First-principles data

## Hf substitution at Mo paired with a neighbouring H adatom, free-standing 2D 2H-MoTe2
rev-vdW-DF2 results
remark: the same atoms are lower as another defect; not checked against measurements
binding energy (positive if they attract) (between neutral defects): 1.18 eV